Simulation summary

crystal & space group & system & theory & remark & result \\
\hline
low-density non-crystalline InGaZnO$_4$ (mass density 5.24 g/cm³) & - & In atom (bonded to 5 O; 3.07 Å from the defect) at interstitial H (charge -1; as a hydroxyl; nearest metals Ga at 2.4 Å, Zn at 2.5 Å, Ga at 2.6 Å, Zn at 2.6 Å and Zn at 3.0 Å) & LAK on r2SCAN geometries & such values missed their lab check, which had only other elements; a learned potential made the glass; metals trap two of the electrons, and in HSE06 such forms are almost never as stable as charge +1; includes a lasting rearrangement of the glass & quadrupole coupling C_Q of ¹¹⁵In -215 MHz \\
beta-silicon nitride & P6$_3$/m & nitrogen–silicon divacancy, charge -1, on the N site with 3 Si at 1.73 Å and the N site with 3 Si at 1.73 to 1.74 Å, atom: Si with 3 N at 1.76 to 1.78 Å, 1.6 Å from the defect & HSE06 ΔSCF on r2SCAN geometries & such values missed their lab check; the frozen core may make Si's shifts 10 to 20% too large & core-level Si 2p binding-energy shift (relative to the perfect crystal) -0.72 eV \\
Aurivillius-phase strontium bismuth tantalate & Cmc2$_1$ & substitutional Sb on the Sr site, with the pure elements as reservoirs & r2SCAN with HSE06 band edges & not checked against measurements & formation energy with Fermi level in mid gap 4.81 eV; most stable charge with Fermi level in mid gap 1 e \\
amorphous multicomponent oxide with In, Ga and Zn cations in a mole ratio of 3:2:1 & - & O atom (bonded to 1 In, 1 Ga and 1 Zn; 2.65 Å from the defect) at an O vacancy holding two H (charge +2; as one H on metal and a hydroxyl; the missing O was bonded to 2 In and 1 Zn; nearest metals In at 1.9 Å, Zn at 2.3 Å, In at 2.6 Å, Ga at 2.9 Å and Ga at 3.3 Å) & HSE06 on r2SCAN geometries & such values missed their lab check; a learned potential made the glass & quadrupole coupling C_Q of ¹⁷O 3.92 MHz \\
the reaction Al(CH3)Cl2* → Al(CH3)Cl* + Cl* on Ru(0001) & - & - & rev-vdW-DF2 & this method missed its lab check; a bond is so stretched that an adsorbate may be little more than its pieces; the path may not begin at the reactant's pose; no saddle, as the path falls straight to the products & energy of the proposed path's top above the adsorbed reactant 0.15 eV \\
the gas-phase reaction CoCl2(PH3) → CoCl2 + PH3 & - & - & a collision-limit estimate on r2SCAN-D4//PBE0-D3(BJ) & not checked against measurements & log10 of an upper bound on the high-pressure rate constant in s⁻¹ (200 °C) 7.8; log10 of an upper bound on the high-pressure rate constant in s⁻¹ (300 °C) 9.1; log10 of an upper bound on the high-pressure rate constant in s⁻¹ (400 °C) 10.1 \\
RuCp2 adsorbed on Si(100)-(2×1), with one OH and one H on each dimer, and every OH on the same side of the row & - & coverage 0.85 per nm², intact & ωB97M-V//r2SCAN+rVV10 & not checked against measurements & adsorption energy (negative if bound) -0.89 eV \\
clean monoclinic ZrO$_2$(-111) slab & - & surface Zr atom (bonded to 7 O; 1.4 Å below the adsorbate-free surface's top heavy atom) beside reacted ClF3 (split into ClF (on O and Zr) and 2 × F (on Zr)), coverage 0.75 per nm² & r2SCAN ΔSCF on r2SCAN+rVV10 geometries & its lab check passed, but had no case like this; its calibration, in a metal, may not carry over; other products may be lower; less sure for a transition metal in a compound & core-level Zr 3d5/2 binding energy (from the vacuum level of the adsorbate-free surface, calibrated to one measured line) 186.77 eV \\